crystal, case, functional, remark, equilibrium charge state with EF = E_VBM of GaAs [e], thermodynamically stable charge state at EF = E_CBM in GaAs [e]
interstitial H near the interface of HfO2 on Ga-terminated GaAs(001), "2.5 Å into the GaAs from interface 2, the lower cation-terminated (001) face of GaAs against HfO2, bonded to 1 As at charge +1, bonded to 1 Ga at charge -1", HISS, one site in one model; shallow levels aren't counted; its depth differs with its charge, 1, -1